Crystal & experiment & Functional & Formation energy [eV per atom] \\
\hline
B3 AlSb & formation enthalpy = -50.2 kJ/mol & PET-MAD-S 1.6 (machine-learned potential) & -0.26 \\